{"compound": "HfFeNi", "space_group": "Imma", "system": "1 + 1 superlattice", "method": "DFT (PBE)", "mean nearest-neighbour (NN) distance of iron for a coordination number of 6 [angstrom]": 2.450}